At the HSE06@PBE level, a sheet of InGaSSe (two layers, parallel, Se over S) shows a computed energy gap of 1.96 eV.
At the PBEsol+D3(BJ) level, InGa2N3 in Imm2 (remark: doubtful: it includes the strain energy of another functional's geometry) shows an enthalpy of formation of -0.38 eV atom⁻¹.
At the MACE-MPA-0 (machine-learned potential) level, Cr3Si-type V$_3$Ni shows a volume of 12.6 A^3/atom.
At the PET-OMat-S+D3(BJ) (machine-learned potential) level, a two-dimensional (2D) nanosheet of molybdenum disulfide shows an enthalpy of formation of -0.93 eV atom⁻¹.